compound  system  theory  remark  surface preparation energy (distortion to the adsorption geometry) [eV]  adsorbate preparation energy [eV]  ΔE_int of the deformed adsorbate and slab [eV]  non-local dispersion part of the adsorption energy [eV]  ZPE change on adsorption [eV]  highest harmonic vibrational frequency of the adsorbate [cm-1]
SnF₄ on α-cristobalite SiO₂(101) with 4.9 single silanols per nm²  coverage 0.61 per nm², intact  r²SCAN+rVV10  -  0.46  0.82  -3.00  -0.24  0.04  675
POCl₃ adsorbed on the hydroxylated α-Al₂O₃ (0001) surface (15.3 bridging OH nm⁻²)  coverage 0.73 per nm², intact  r²SCAN+rVV10  -  0.05  0.01  -0.63  -0.30  0.02  1292
MeSH adsorbed on Si(100)-(2×1), with one H on each dimer atom  coverage 0.85 per nm², intact  r²SCAN+rVV10  -  0.01  0.00  -0.27  -0.17  0.03  3140
F2 adsorbed on hydroxylated monoclinic HfO2(-111), with 2.3 terminal OH, 2.3 bridging OH and 2.3 H2O per nm²  coverage 0.76 per nm², intact  r²SCAN+rVV10  at best metastable, as a reacted form is lower in r2SCAN+rVV10  0.10  0.22  -0.67  -0.12  0.02  621